{"formula": "ReW7Mg23CuO48", "sg": "P1", "xc": "r2SCANh", "theoretical electronic band gap Eg with SOC included [eV]": 1.34, "crystal density [g/cm^3]": 5.87, "E_compound − E_competing phases [meV/atom]": 70}
{"formula": "Al4Nb4Si7C14", "sg": "P3m1", "xc": "DFT (r2SCAN)", "E_f [eV/atom]": -0.3}
{"formula": "InAg7P8N16(112)", "sg": "P-4", "xc": "DFT (r2SCAN)", "remark": "may be polar", "specific surface energy [J m-2]": 1.2}
{"formula": "Zn2PbAg3O6", "sg": "C2/m", "xc": "r2SCANh", "crystal density [g/cm^3]": 7.81, "E_compound − E_competing phases [meV/atom]": 56}